First-principles data

According to PET-OMat-S (machine-learned potential), ordered AlP₀.₅As₀.₅ in R3m, rhombohedral ((0001) in-plane biaxial strain of +2.4%) has a V/N of 23.0 Å3/atom.